First-principles data

Q: What does r2SCAN+rVV10 give for Pb4O2SBr2 (space group C2/m)?
A: The principal EFG component V_zz at the O site is 1.66 ×10²¹ V/m², the EFG asymmetry parameter η at the O site is 0.69, the absolute value of the nuclear quadrupole coupling constant of oxygen is 1.03 MHz, the highest O NQR frequency is 0.286 MHz, the principal EFG component V_zz at the S site is -6.15 ×10²¹ V/m² and the EFG asymmetry parameter η at the S site is 0.14.

Q: What does r2SCAN+rVV10 give for BaCaPBr (space group R3m)?
A: The principal EFG component V_zz at the Ba site is 0.55 ×10²¹ V/m², the EFG asymmetry parameter η at the Ba site is 0.00, the absolute value of the nuclear quadrupole coupling constant of barium is 3.12 MHz, the highest Ba NQR frequency is 1.56 MHz, the principal EFG component V_zz at the Ca site is 2.33 ×10²¹ V/m² and the EFG asymmetry parameter η at the Ca site is 0.00.

Q: What does r2SCAN+U give for MgMn2V4O12 (space group C2)?
A: The principal EFG component V_zz at the Mg site is -0.70 ×10²¹ V/m², the EFG asymmetry parameter η at the Mg site is 0.39, the absolute value of the nuclear quadrupole coupling constant of magnesium is 3.36 MHz and the highest Mg NQR frequency is 0.981 MHz.

Q: What does DFT (r2SCAN) give for Mg2CoGa8 (space group P4/mmm)?
A: The principal EFG component V_zz at the Mg site is 0.31 ×10²¹ V/m², the EFG asymmetry parameter η at the Mg site is 0.00, the absolute value of the nuclear quadrupole coupling constant of magnesium is 1.51 MHz and the highest Mg NQR frequency is 0.453 MHz.

Q: What does DFT (r2SCAN) give for BaGa2Sb2O7 (space group R32)?
A: The principal EFG component V_zz at the Ba site is -4.02 ×10²¹ V/m², the EFG asymmetry parameter η at the Ba site is 0.00, the absolute value of the nuclear quadrupole coupling constant of barium is 23.0 MHz, the highest Ba NQR frequency is 11.5 MHz, the principal EFG component V_zz at the Ga site is -1.21 ×10²¹ V/m² and the EFG asymmetry parameter η at the Ga site is 0.00.

Task: estimate the r2SCAN+rVV10 result for La3ZnO (space group Cmcm).
Answer: principal EFG component V_zz at the Zn site 4.41 ×10²¹ V/m², EFG asymmetry parameter η at the Zn site 0.86, absolute value of the nuclear quadrupole coupling constant of zinc 13.0 MHz, highest Zn NQR frequency 3.52 MHz, principal EFG component V_zz at the O site 0.26 ×10²¹ V/m² and EFG asymmetry parameter η at the O site 0.08

Task: estimate the DFT (r2SCAN) result for X2-yttrium orthosilicate (space group C2/c).
Answer: principal EFG component V_zz at the Si site 1.32 ×10²¹ V/m² and EFG asymmetry parameter η at the Si site 0.97

Task: estimate the r2SCAN+U+rVV10 result for FeC2O4·2H2O (space group C2/c).
Answer: principal EFG component V_zz at the Fe site 17.5 ×10²¹ V/m², EFG asymmetry parameter η at the Fe site 0.27, principal EFG component V_zz at the C site 3.56 ×10²¹ V/m² and EFG asymmetry parameter η at the C site 0.30

Q: What does r2SCAN+rVV10 give for InSbSeS2 (space group P21/m)?
A: The principal EFG component V_zz at the In site is -17.7 ×10²¹ V/m², the EFG asymmetry parameter η at the In site is 0.35, the absolute value of the nuclear quadrupole coupling constant of indium is 330 MHz, the highest In NQR frequency is 54.4 MHz, the principal EFG component V_zz at the Sb site is 20.0 ×10²¹ V/m² and the EFG asymmetry parameter η at the Sb site is 0.92.

Q: What does r2SCAN+rVV10 give for Sc3C2 (space group R-3m)?
A: The principal EFG component V_zz at the C site is 0.75 ×10²¹ V/m² and the EFG asymmetry parameter η at the C site is 0.00.

Task: estimate the r2SCAN+rVV10 result for Li2CeYTe4 (space group P2/m).
Answer: principal EFG component V_zz at the Y site -0.42 ×10²¹ V/m² and EFG asymmetry parameter η at the Y site 0.13

Q: What does DFT (r2SCAN) give for Pd6In2Te (space group P-62m)?
A: The principal EFG component V_zz at the In site is 12.6 ×10²¹ V/m², the EFG asymmetry parameter η at the In site is 0.00, the absolute value of the nuclear quadrupole coupling constant of indium is 236 MHz, the highest In NQR frequency is 39.3 MHz, the principal EFG component V_zz at the Te site is 6.70 ×10²¹ V/m² and the EFG asymmetry parameter η at the Te site is 0.00.